Calculated properties

| formula | space group | method | remark | energy of formation [eV per atom] |
|---|---|---|---|---|
| Cu12Sn2SiGe | Fmm2 | rSCAN | doubtful: it includes the strain energy of another functional's geometry | 0.03 |